Simulation summary

When Te on P's site next to a vacancy of Ga in zinc-blende GaP [F-43m] (charge +1, spin 3/2, about C3v symmetry, nucleus: Te with 3 Ga at 2.68 Å, part of the defect, 3.52 Å from the atom with the most spin) is calculated with HSE06 (remark: the ground state is unsure; the isotropic part lacks core polarization; in a test radical the isotropic part was over 25% off the all-electron value), the ¹²⁵Te isotropic hyperfine coupling constant A_iso is -629 MHz and the anisotropic ¹²⁵Te hyperfine constant b (A∥ = a + 2b) is -50.5 MHz.